Simulation summary

Compound; Symmetry; Case; Method; Remark; Surface formation energy [J/m^2]
tetragonal Ta3Ru; P4/mmm; (1 0 3)-oriented surface; r2SCAN meta-GGA; -; 2.91
cubic LiAgGe2Cl6; Pa-3; (1 0 0)-oriented surface; r2SCAN meta-GGA; -; 0.12
monoclinic Cu2Ta4O11; C2/c; (1 1 -1)-oriented surface; r2SCAN+U; -; 1.23
cubic Sr2C3; I-43d; (2 1 1)-oriented surface; DFT (PBEsol); -; 0.70
hexagonal Ti2InC; P63/mmc; (10-11)-oriented surface; r2SCAN meta-GGA; -; 2.03
tetragonal V2ReH; I-4m2; (1 0 3)-oriented surface, alternate slab termination; r2SCAN meta-GGA; -; 2.69
monoclinic La3YIn4Bi4Sb4; Pm; (1 0 2)-oriented surface; r2SCAN+rVV10; -; 0.80
monoclinic La2Si2As2P3H; P21; (1 0 0)-oriented surface; DFT (PBEsol); -; 0.69
CaFeO3; Pnma; (121) surface; r2SCAN meta-GGA; -; 0.98
tetragonal Ta2MnB2; P4/mbm; (2 1 1)-oriented surface; r2SCAN meta-GGA; -; 3.26
Tl2Ca2O5; Cmcm; (001) surface; r2SCAN meta-GGA; -; 0.96
Ga2TaNb3O12; C2/m; (100) surface; r2SCAN meta-GGA; -; 0.82
RbKPdP2; Cmcm; (150) surface; r2SCAN+rVV10; may be polar; 0.48
FeB-type ZrSi; -; (2 1 1)-oriented surface; r2SCAN meta-GGA; -; 1.81
tetragonal Mg2HgZnSe4; I-42m; (1 1 4)-oriented surface; r2SCAN+rVV10; -; 0.60
BaLaGaO4; P212121; (013) surface; r2SCAN meta-GGA; -; 1.06
spinel MnRh2O4; -; (2 1 1)-oriented surface; r2SCAN+U; may be polar; 1.76
Nb6IrSi; F4132; (311) surface; r2SCAN meta-GGA; -; 2.54
Ti3TlN; Pm-3m; (100) surface; DFT-LDA; -; 1.90
rhombohedral La3Cu3BiSb3; R3c; (11-20)-oriented surface; r2SCAN meta-GGA; -; 1.00
MgBeTe2; I-42d; (110) surface; r2SCAN+rVV10; -; 0.49
trigonal ScIn3S6; P-31c; (10-10)-oriented surface; r2SCAN meta-GGA; -; 0.30
monoclinic Ni3Rh8; C2/m; (1 1 1)-oriented surface; r2SCAN meta-GGA; -; 2.48
Na16Al8Ta5Nb3O40; P1; (01-2) surface, another cut; r2SCAN meta-GGA; -; 1.28
tetragonal K2MnV2O7; P42/mnm; (0 0 1)-oriented surface; r2SCAN+rVV10; may be polar; 0.98
tetragonal Y5SnS4; I4/m; (0 0 1)-oriented surface; r2SCAN+rVV10; -; 0.73
monoclinic ReRuOs; P21/m; (0 0 1)-oriented surface; r2SCAN meta-GGA; -; 3.09
SrNiAl4Si2; R-3m; (0001) surface, no spin; r2SCAN meta-GGA; -; 1.12
rhombohedral CsPt2As3; R-3m; (0001)-oriented surface; r2SCAN meta-GGA; -; 0.10
antiferrodistortive SrTiO3; -; (3 1 0)-oriented surface; r2SCAN+rVV10; -; 1.48
tetragonal TiNiPd2; P4/mmm; (1 0 0)-oriented surface, nonmagnetic calculation; r2SCAN meta-GGA; -; 2.20
monoclinic La2Be2O5; C2/c; (1 1 -1)-oriented surface; r2SCAN meta-GGA; -; 1.17